Computed values

compound; space group; case; functional; remark; axial hyperfine parameter b of ⁹¹Zr (defined by A∥ = a + 2b) [MHz]
monoclinic ZrO2; P21/c; Ti on Zr's site next to a vacancy of O, charge 0, spin 1, on the O site with 3 Zr at a mean 2.09 Å, about C1 symmetry, nucleus: Zr with 6 O at 2.03 to 2.26 Å, 3.39 Å from the atom with the most spin; hybrid DFT (HSE06); "hardly checked against measurements for such a metal; the isotropic part lacks core polarization"; -4.89